Computed values

When B₂AsSb [R3m, rhombohedral] ((112̄0) in-plane biaxial strain of +3%) is calculated with HSE06@PBE, the calculated E_g is 0.98 eV.
When AlGa₂N₃ [P3m1, trigonal] ((0001) in-plane biaxial strain of +3%) is calculated with r2SCAN, the electron band mass is 0.19 m0.
We ran PET-OMat-S (machine-learned potential) on AlScN₂ [P3m1, trigonal] and found that its ΔH_f is -1.50 eV/atom.
When MgZnO2 [P-6m2] is calculated with WC, the calculated E_g is 1.19 eV. Experimentally, Mg0.5Zn0.5O (alloy) has a band gap of 4.5 eV (film).